* In26RhN27 [F-43m]: r2SCANh D_calc 6.92 g/cc, formation energy ΔEcp relative to the most competing phases 103 meV/atom
* Cu2ZrSn(11-20) surface [P63/mmc]: PET-MAD adsorption energy of intact H2O from a machine-learned potential, with geometries optimized by the same potential -1.06 eV
* MgCd3Te4 [P-43m], Cl in an interstitial position: r2SCAN+rVV10 E_bind (single Cl interstitial) -0.19 eV, partial atomic volume of a single added Cl atom 19.5 Å^3, change in total magnetic moment of the cell on adding one Cl atom 0.00 μB
* NaNbO2 [P63/mmc], treated as non-magnetic: r2SCAN+rVV10 D_calc 5.69 g/cc, cohesive energy Ec 5.92 eV/atom
* Ba3AlAs3 [Cmce]: r2SCAN formation energy -1.28 eV/atom
* bixbyite ytterbium sesquioxide(100) surface: r2SCAN specific surface energy 2.40 J m⁻²
* Fe4AlGe [C2/m]: r2SCAN D_calc 7.20 g/cc, formation energy ΔEcp relative to the most competing phases 39 meV/atom, cohesive energy Ec 4.46 eV/atom, Fermi-level density of states 0.42 per eV per atom
* Nb4Au [Fmmm]: r2SCAN net magnetic moment μ 0.00 μB per atom
* α-Sr3(PO4)2 [R-3m]: HSE06 calculated band-gap energy 7.44 eV
* Cu2HgSiTe3S [Cm]: the study of doping limits (r2SCAN+rVV10, against HSE06's band edges) depth of the n-type pinning level below the bottom of the conduction band 0.37 eV, p-type dopability limit above the valence band edge -0.24 eV, higher of the two doping limits, each measured into the gap from its band edge 0.37 eV
* epsilon-indium(II) selenide [P-6m2], neutral In vacancy: r2SCAN+rVV10 M_tot(with vacancy) − M_tot(pristine) 0.00 μB
* Y3PTe3 [P21/m]: r2SCAN+rVV10 net magnetic moment μ 0.00 μB per atom
* TlErTe2 [R-3m]: r2SCAN+rVV10 formation energy -1.22 eV/atom
* GaAlO3 [Pna21]: HSE06 volume 9.6 Å³/atom
* Ca3InP3 [Pnma]: r2SCAN calculated band-gap energy 1.31 eV
* Li2PtSn2 [I41/amd]: r2SCAN+rVV10 formation energy -0.57 eV/atom
* Y4N3 [R-3m]: r2SCAN+rVV10 formation energy -1.72 eV/atom
* monoclinic bismuth scandium oxide: r2SCAN+rVV10 calculated band-gap energy 3.14 eV
* Hf2Ni3Si4(110) surface [Cmce], treated as non-magnetic: r2SCAN specific surface energy 2.05 J m⁻²
* KSbTeO6(112) surface [Imma]: r2SCAN (remark: may be polar) specific surface energy 1.22 J m⁻²
* ZrTiPd [P4/nmm]: r2SCAN+rVV10 modulus of rigidity (G) 48 GPa, elastic modulus (E) 128 GPa
* ScInS3 [I41/amd], treated as non-magnetic: r2SCAN+rVV10 formation energy -1.46 eV/atom
* Zr6Co16Ge7(311) surface [Fm-3m]: r2SCAN specific surface energy 2.26 J m⁻²
* MnIn31Sn16Se16 [P2]: r2SCAN+rVV10 D_calc 5.45 g/cc, formation energy ΔEcp relative to the most competing phases 69 meV/atom, cohesive energy Ec 3.15 eV/atom, Fermi-level density of states 0.00 per eV per atom